{"compound": "stannite Cu2ZnGeTe4", "method": "DFT-r2SCAN", "density [g/cm^3]": 5.92, "energy above the convex hull of competing phases [meV/atom]": 12, "atomization energy per atom [eV atom⁻¹]": 3.01, "total density of states (TDOS) at E_F [per eV per atom]": 0.04, "expt.": "density 6.067 g/cm³ (stannite, 300 K, X-ray)"}
{"compound": "Al2 Ge2 Ni2 O9", "space_group": "P-3c1", "method": "r2SCAN+U", "shear modulus [GPa]": 126, "E-modulus [GPa]": 322}
{"compound": "Hf2 Pt3 Ti1 Zn3", "space_group": "Cmcm", "system": "(001) face", "method": "DFT-r2SCAN", "workfunction [eV]": 4.4}
{"compound": "B1 Cd1 K1 Se3", "space_group": "Cc", "system": "(021) face", "method": "r2SCAN+rVV10", "γ_surf [J/m2]": 0.4}
{"compound": "skutterudite Co2Ge3Te3", "space_group": "R-3", "method": "DFT-r2SCAN", "total magnetic moment per atom [Bohr magnetons per atom]": 0.0}
{"compound": "LiCuSi", "space_group": "Pnma", "method": "DFT-PBEsol", "density [g/cm^3]": 3.97, "energy above the convex hull of competing phases [meV/atom]": 60, "total density of states (TDOS) at E_F [per eV per atom]": 0.23}
{"compound": "AlB2-type BaGa2", "method": "DFT-r2SCAN", "300 K resistivity of 8-nm-wide square nanowires calculated with the r²SCAN functional [μΩ cm]": 84.2}
{"compound": "Lu3 O6 Y1", "space_group": "Ia-3", "system": "temperature: 300", "method": "Boltzmann equation in r2SCAN", "average lattice thermal conductivity at 300 K (r2SCAN) [W/m·K]": 12.7, "minimum over directions of the lattice thermal conductivity κ_l at 300 K from r2SCAN Boltzmann transport [W/m·K]": 12.72, "κ_L anisotropy (max/min) at 300 K from the r²SCAN phonon BTE": 1.00, "mean fractional phonon linewidth at T = 300 K from r²SCAN Boltzmann transport calculations [%]": 1.30, "fraction of the phonon thermal conductivity carried by interband tunneling at 300 K (r2SCAN BTE) [%]": 6.00}
{"compound": "Au1 Be2", "space_group": "P63/mmc", "method": "DFT-r2SCAN", "ΔE_f [eV atom⁻¹]": -0.1}
{"compound": "Ba1 In2 Te4", "space_group": "I422", "system": "temperature: 300", "method": "Boltzmann equation in PET-MAD, on a structure that the potential relaxed and DFT didn't", "mean lattice thermal conductivity κ_L at 300 K (BTE, machine learning potential) [W/m·K]": 1.17, "highest principal lattice thermal conductivity at 300 K from the Peierls–Boltzmann equation with a machine-learned force field [W/m·K]": 1.98, "κ_L along the lowest-κ direction at 300 K (MLIP, BTE) [W/m·K]": 0.77, "lattice thermal conductivity anisotropy ratio κ_max/κ_min at 300 K (BTE, machine-learned potential)": 2.57, "MLIP-BTE average κ_lat at 300 K with no isotope scattering [W/m·K]": 1.18, "mean ratio of phonon linewidth to phonon frequency at 300 K from the Boltzmann equation with MLIP force constants [%]": 2.26}
{"compound": "BaSnS3", "space_group": "Pnma", "system": "(011) surface", "method": "DFT-r2SCAN", "E_vac − E_VBM [eV]": 5.6}
{"compound": "Sc3S4", "space_group": "R-3m", "system": "start: r²SCAN", "method": "G0W0 from r2SCAN", "excited-electron lifetime at 2 eV from one-shot GW [fs]": 2.1, "electron λ_inel (2 eV, G₀W₀) [nm]": 0.4, "electron λ_inel (5 eV, G₀W₀) [nm]": 0.6}
{"compound": "Hf1 O1 Zr2", "space_group": "Pnna", "system": "(210) face", "method": "DFT-r2SCAN", "workfunction [eV]": 3.7}
{"compound": "Ca1 Ge2 Tc2", "space_group": "C2/m", "system": "NSP calculation", "method": "DFT-r2SCAN", "ΔE_f [eV atom⁻¹]": -0.3}
{"compound": "MgZn2N2", "space_group": "C2/m", "method": "DFT-HSE06", "calculated min. direct gap [eV]": 0.98, "density [g/cm^3]": 4.79, "energy above the convex hull of competing phases [meV/atom]": 58}
{"compound": "Ag2 Ge1 Hg2 O4", "space_group": "I222", "method": "HSEsol", "total magnetic moment per atom [Bohr magnetons per atom]": 0.0}
{"compound": "Mg1 Na7 Pd1 Sr1", "space_group": "P4mm", "method": "DFT-r2SCAN", "average interband ε_2 from 800 to 2500 nm": 11.9, "mean absorption cross section per unit volume of a small sphere in water at wavelengths from 700 to 1350 nm [μm² per μm³]": 2.7, "mean absorption cross section per unit volume of a small sphere in water at wavelengths from 400 to 700 nm [μm² per μm³]": 99.9}
{"compound": "Si3C2N6", "space_group": "R-3c", "method": "DFT-HSE06", "calculated min. direct gap [eV]": 3.24, "density [g/cm^3]": 3.29, "energy above the convex hull of competing phases [meV/atom]": 505}
{"compound": "Co1 O4 Ta1", "space_group": "P-421m", "method": "DFT-r2SCAN", "V/N [Å³ per atom]": 10}
{"compound": "YTa3O9", "space_group": "P21/m", "method": "r2SCAN, Reuss's bound at 300 K", "B_R (300 K, r2SCAN) [GPa]": 143.7}
{"compound": "As1 Ge1 Si2", "space_group": "R-3m", "method": "r2SCAN+D4", "bulk modulus K [GPa]": 44}
{"compound": "Y3AlB", "space_group": "Pm-3m", "system": "(310) surface", "method": "DFT-r2SCAN", "γ_surf [J/m2]": 1.2}
{"compound": "Sb5 Te4", "space_group": "P-3m1", "method": "r2SCAN+D4, from the optical spectrum", "intraband plasma frequency [eV]": 3.95}
{"compound": "Al1 Li1 Si1 Te4", "space_group": "Pm", "method": "DFT-r2SCAN", "density [g/cm^3]": 4.33, "energy above the convex hull of competing phases [meV/atom]": 79, "atomization energy per atom [eV atom⁻¹]": 3.16}
{"compound": "Zr2TiS3Cl3", "space_group": "P-1", "method": "r2SCAN+rVV10", "density [g/cm^3]": 3.66, "energy above the convex hull of competing phases [meV/atom]": 17, "atomization energy per atom [eV atom⁻¹]": 5.28, "total density of states (TDOS) at E_F [per eV per atom]": 0.14}
{"compound": "Cs1 Ga1 O1 Rb2 S2", "space_group": "P21/c", "system": "temperature: 300", "method": "Boltzmann equation in PET-MAD, on a structure that the potential relaxed and DFT didn't", "mean lattice thermal conductivity κ_L at 300 K (BTE, machine learning potential) [W/m·K]": 0.50, "highest principal lattice thermal conductivity at 300 K from the Peierls–Boltzmann equation with a machine-learned force field [W/m·K]": 0.56, "κ_L along the lowest-κ direction at 300 K (MLIP, BTE) [W/m·K]": 0.43, "lattice thermal conductivity anisotropy ratio κ_max/κ_min at 300 K (BTE, machine-learned potential)": 1.32, "MLIP-BTE average κ_lat at 300 K with no isotope scattering [W/m·K]": 0.50, "mean ratio of phonon linewidth to phonon frequency at 300 K from the Boltzmann equation with MLIP force constants [%]": 5.24}
{"compound": "Dy6 O12 Sb1", "space_group": "R-3", "method": "DFT-r2SCAN", "remark": "4f moments left out", "largest atomic magnetic moment [μ_B]": 0.40}
{"compound": "Si2Te3 (silicon telluride)", "space_group": "C2", "system": "temperature: 600, bands: hse06, carriers: electrons, doping: 19", "method": "AMSET without the carriers' screening of phonons (r2SCAN's bands fitted to HSE06's, with spin-orbit coupling)", "S (AMSET, n_e = 10¹⁹ cm⁻³, T = 600 K) [uV/K]": -397, "maximum n-type power factor at 600 K (AMSET) [μW/(cm K²)]": 18.3, "maximum n-type power factor along the best axis at 600 K (AMSET) [μW/(cm K²)]": 36.4, "best-to-worst-axis S²σ ratio at 600 K from AMSET, at the electron concentration that maximizes the best-axis S²σ": 12.9, "maximum n-type thermoelectric figure of merit at 600 K for an assumed κ_L": 0.74}
{"compound": "monoclinic sodium antimony disulfide", "method": "DFT-r2SCAN", "ΔE_f [eV atom⁻¹]": -0.8}
{"compound": "Nb1 S4 Te1", "space_group": "P21/c", "system": "NSP calculation", "method": "vdW-DF3-opt2", "V/N [Å³ per atom]": 25}
{"compound": "Ga24 La6 Sb29", "space_group": "P-3m1", "method": "DFT-PBEsol", "density [g/cm^3]": 5.78, "energy above the convex hull of competing phases [meV/atom]": 39, "total density of states (TDOS) at E_F [per eV per atom]": 0.12}
{"compound": "CaV2O6 (calcium metavanadate)", "space_group": "I4mm", "method": "G0W0 from r2SCAN", "n-type Fermi surface complexity factor N_v*K* from G0W0": 7.1, "electron effective mass m* from single-shot GW along the axis of smallest mass [mₑ]": 0.35, "assured electron complexity factor (G0W0)": 3.7, "assured G0W0 electron DOS effective mass [mₑ]": 1.22}